DFT results

Calculations on one He atom in amorphous Si4O5N2 (at one cell's bottleneck, in a ring of 6 Si, 3 N and 3 O atoms, centred 2.04 Å from the nearest atom of the undisturbed glass, closest contact He to O 2.27 Å) with transition-state theory on r2SCAN+rVV10 (remark: not checked against measurements; a learned potential made the glass; uncertain by an order of magnitude or more; a real film may be far more permeable) yield a log10 of the permeability in mol/(m s Pa) (that cell's, dilute gas, 25 °C) of -18.9, a log10 of the permeability in mol/(m s Pa) (that cell's, dilute gas, 200 °C) of -16.7, a log10 of the permeability in mol/(m s Pa) (that cell's, dilute gas, 400 °C) of -15.5 and a log10 of the permeability in mol/(m s Pa) (that cell's, dilute gas, 900 °C) of -14.3.

Calculations on H<sub>2</sub> adsorbed on O-precovered Ru(10-15) with 8.9 O atoms per nm² (in-plane cell area 1.35 nm²) with RPBE//rev-vdW-DF2 (remark: the same calculation in rev-vdW-DF2 missed its lab check on clean surfaces; the search may have missed a lower arrangement of the layer) yield an adsorption energy (negative if bound) of 0.07 eV.

Calculations on As on Si's site next to interstitial F in α-quartz SiO2 (P3221) (charge -1, spin 1/2, about C1 symmetry, nucleus: O with 1 Si at 1.59 Å and 1 As at 1.85 Å, 1.85 Å from the atom with the most spin) with r2SCAN on HSE06 geometries (remark: this charge is never the stable one) yield a net spin on the atom (in its Voronoi cell) of 0.158 electrons.

With r2SCAN+rVV10, we obtain for ferroelectric orthorhombic (Pca2_1) HfO<sub>2</sub>(001) sandwiched between RhAl(110) electrodes under short-circuit conditions (8 cation layers thick, CsCl-type RhAl strained to match the film, abrupt interfaces, single domain, polarization referenced to cubic fluorite) (remark: not checked against measurements) a lower principal strain of the electrode to fit the film (positive if tensile) of 1.3 % and a higher principal strain of the electrode to fit the film (positive if tensile) of 3.2 %.

Calculations on a free-standing (111) slab of polar orthorhombic (Pca21) HfO<sub>2</sub> with 5 cation layers (bulk P along [001], H<sub>2</sub>O surface density of 4 per 45 Å² on each of the two faces) with r2SCAN+rVV10 (remark: not checked against measurements) yield a mean bond length of OH bound to 2 cations (at the polarization's negative face) of 2.13 Å, a mean Bader charge of OH bound to 2 cations (at the polarization's negative face) of -0.68 e, a mean Bader charge of H2O bound to no cations (at the polarization's negative face) of 0.00 e, a mean bond length of H2O bound to 1 cation (at the polarization's negative face) of 2.29 Å and a mean Bader charge of H2O bound to 1 cation (at the polarization's negative face) of 0.02 e.

Calculations on Sr<sub>3</sub>Sn<sub>5</sub> intermetallic (Cmcm) (crystal structure from r2SCAN, cell edges b, a, c in order of increasing length) with r2SCAN meta-GGA yield a mean Fermi velocity of 4.93 ×10⁵ m/s.

Calculations on Hf<sub>0.5</sub>Zr<sub>0.5</sub>O<sub>2</sub> with the monoclinic P21/c structure, Ba acceptors on 6.25% of the cation sublattice, O-site vacancies (3.12%) providing charge compensation (in-plane cell vectors of the polar phase's (001) plane scaled by -2% biaxial strain, own orientation of lowest energy, one special quasi-random Hf<sub>15</sub>Zr<sub>15</sub>Ba<sub>2</sub>O<sub>62</sub> cell) with r2SCAN+rVV10 (remark: not checked against measurements) yield a theoretical band gap (counting any defect levels) of 4.35 eV.

With r2SCAN ΔSCF, we obtain for Zr-site Ga in baddeleyite (ZrO<sub>2</sub>) (charge -1, atom: O with 1 Ga at 2.11 Å and 3 Zr at 2.14 to 2.29 Å, 2.1 Å from the defect) (remark: such values missed their lab check) a core-level O 1s binding-energy shift (relative to the same site in the perfect crystal) of -0.46 eV, a core-level O 1s binding-energy shift (relative to the mean over O's sites in the perfect crystal) of -0.24 eV, an initial-state part of the O 1s shift (relative to the same site in the perfect crystal) of -0.37 eV and a final-state (screening) part of the O 1s shift (relative to the same site in the perfect crystal) of -0.09 eV.

With r2SCAN+rVV10, we obtain for w-Zn<sub>0.67</sub>Mg<sub>0.33</sub>O with 4.17% Sn and 4.17% compensating vacancies on the cation sublattice (unstressed, disorder represented by a single Zn<sub>28</sub>Mg<sub>16</sub>Sn<sub>2</sub>O<sub>48</sub> quasirandom cell) a volume per cation site of 23.35 Å³, a c/a ratio of 1.511 and a mean internal parameter u of 0.4102.

With a collision-limit estimate on r2SCAN-D4//PBE0-D3(BJ), we obtain for the gas-phase reaction V(vinyl)4 → V(vinyl)3 + vinyl (remark: not checked against measurements) a log10 of an upper bound on the high-pressure rate constant in s⁻¹ (200 °C) of -4.6, a log10 of an upper bound on the high-pressure rate constant in s⁻¹ (300 °C) of -0.5 and a log10 of an upper bound on the high-pressure rate constant in s⁻¹ (400 °C) of 2.4.

With transition-state theory on rev-vdW-DF2//r2SCAN+rVV10, we obtain for the reaction GaCl3 → GaCl2* + Cl* at a full inhibitor layer of (dimethylamino)trimethylsilane (bound by SiMe3(NMe2) → SiC5H14N* + ½ H2; 2.0 per nm²), less one molecule per cell, on bare Mo(110) slab (A = 1.54 nm², P = 10 Pa) (remark: not checked against measurements; an upper limit; other bonds change too; with estimated vibrations) a log10 of the net rate per site in s⁻¹, ignoring competing reactions (150 °C) of 4.3, a log10 of the net rate per site in s⁻¹, ignoring competing reactions (250 °C) of 4.2 and a log10 of the net rate per site in s⁻¹, ignoring competing reactions (350 °C) of 4.2.

With harmonic transition-state theory on rev-vdW-DF2, we obtain for formation of cyclo[CCCH<sub>2</sub>CHCCHCH<sub>2</sub>CH]* and H* from cyclo[CCCH<sub>2</sub>CH<sub>2</sub>CCHCH<sub>2</sub>CH]* on the Ir(111) facet (remark: this method missed its lab check on barriers) a log10 of the forward rate constant in s⁻¹ (200 °C) of 6.7, a log10 of the forward rate constant in s⁻¹ (300 °C) of 7.8, a log10 of the forward rate constant in s⁻¹ (400 °C) of 8.6 and a log10 of the backward rate constant in s⁻¹ (300 °C, per site at unit coverages) of 7.2.

With rev-vdW-DF2, we obtain for an ordered monolayer of the sulfonic acid C8H18O3S (R-SO3H → RSO3* + ½ H2, R = octyl) on bare Co(0001) (3.17 molecules per nm², 1 per cell) (remark: this kind of calculation missed its lab check) a monolayer thickness (from the uncoated surface's top atom to the molecules', not counting H) of 8.9 Å.

With r2SCAN+rVV10, we obtain for Na single atom on pristine 1H-phase MoS<sub>2</sub> monolayer, free-standing (remark: this method missed its lab check) a binding energy (at its deepest site, against the free atom, positive if bound) of 1.50 eV, an energy relative to the free atom (at the transition state for passing through) of 6.63 eV, an energy relative to bulk Na (at its deepest site) of -0.36 eV and an energy relative to bulk Na (at the transition state for passing through) of 7.76 eV.

Calculations on molybdenum in place of an tantalum atom in amorphous Ni<sub>50</sub>Ta<sub>50</sub> (averaged over sites) with r2SCAN meta-GGA (remark: not checked against measurements; a learned potential made the glass; only 2 sites gave a value) yield a substitution energy (against bulk Mo and bulk Ta) of 0.09 eV.

With DFT (PBEsol), we obtain for anatase-type TiO<sub>2</sub> containing 1 oxygen vacancy and 2 Ti-site Al for every 8 formula units (lowest arrangement found, (001) film at 0% biaxial strain, space group P-1) (remark: not checked against measurements; the anatase cell is partly reconstructed) a lowest zone-center optical phonon (23-atom cell, no LO-TO splitting) of 66 cm-1 and a highest zone-center optical phonon (23-atom cell, no LO-TO splitting) of 939 cm-1.

With ωB97M-V without VV10//ωB97X-D3(BJ), we obtain for gaseous MoH(CO)2 (name: dicarbonylhydridomolybdenum) a dipole moment of 5.75 D.

With r2SCAN meta-GGA, we obtain for a Si DB backed by three O atoms near the Si<sub>0.75</sub>Ge<sub>0.25</sub>(001)/SiO<sub>2</sub> interface, Si<sub>0.75</sub>Ge<sub>0.25</sub> strained to Si (3.6 Å into the amorphous SiO2 from interface 2, total charge 0, reaction: Si-H + H2O → Si-OH + H2) (remark: one path at one site in one model; not checked against measurements) a forward barrier of 1.51 eV.

With LC-ωPBE-D3(BJ)/SMD//B3LYP-D4, we obtain for acid hydrolysis of the Ge–O bond in the GeO<sub>2</sub> cluster model GeCl<sub>2</sub>(OH)-OGeH<sub>3</sub> by aqueous H<sub>3</sub>O⁺ (3 added explicit waters, c(etchant) = 1 mol/L, along the associative path) (remark: this method missed its lab check) a Gibbs energy barrier at 25 °C (largest rise from the reactants or any minimum reached first) of 62.5 kJ/mol and a log10 of the Eyring rate per bond in s⁻¹ (25 °C, 1 mol/L of etchant) of 1.8.

With PBEsol on r2SCAN geometries, we obtain for slip by [001] on (010) in TiO<sub>2</sub> (titanium oxide) (P4<sub>2</sub>/mnm) (interplanar spacing 0.90 Å at the slip plane) (remark: not checked against measurements; the crystal is soft or unstable, so it depends on the cell's height) a unstable stacking fault energy (relaxed only along the normal) of 1759 mJ/m².

With ωB97M-V/SMD//B3LYP-D4 with no outer waters, we obtain for [Fe(CN)<sub>2</sub>(H<sub>2</sub>O)<sub>4</sub>]+ in water (octahedral, sextet, ligand bound by 2 C; ligand, in any protonation state: cyanide) an intrinsic atomic orbital charge on Fe of 1.88 e, a mean intrinsic atomic orbital charge per CN ligand of -0.71 e, a mean intrinsic atomic orbital charge per water ligand of 0.14 e, an intrinsic atomic orbital charge on the most positive H of 0.453 e and a spin population on Fe of 4.35.

With harmonic transition-state theory on optB88-vdW//rev-vdW-DF2, we obtain for the surface reaction CNC_ads → CN_ads + C<sub>ads</sub> over Ni(111) (remark: the same calculation in rev-vdW-DF2 missed its lab check on barriers) a log10 of the forward rate constant in s⁻¹ (200 °C) of 7.3, a log10 of the forward rate constant in s⁻¹ (300 °C) of 8.4, a log10 of the forward rate constant in s⁻¹ (400 °C) of 9.2 and a log10 of the backward rate constant in s⁻¹ (300 °C, per site at unit coverages) of 4.4.

Calculations on 1T-PtS<sub>2</sub> monolayer, free-standing, with adjacent upper-face and lower-face S vacancies at minimum separation and one Sb atom (adatom at its binding site) with r2SCAN+rVV10 yield a Bader charge of Sb of 0.73 e, a Hirshfeld moment of Sb of 0.18 μB, a net spin moment of 1 μB and a shortest Sb-Pt distance of 2.60 Å.

With r2SCAN+rVV10, we obtain for a 180° ferroelectric domain wall lying in the (21-30) plane of wurtzite BN (kinked IDB*, kink spacing 2½ cells, migrating by kink motion, -2% biaxial strain perpendicular to the polar axis) (remark: not checked against measurements) a wall energy of 1023.2 mJ/m², a barrier for the whole wall to move one step of 655.5 mJ/m², a field that removes the barrier for the whole wall to move at 0 K of 63 MV/cm and a change in polarization across the wall of 440.2 μC/cm².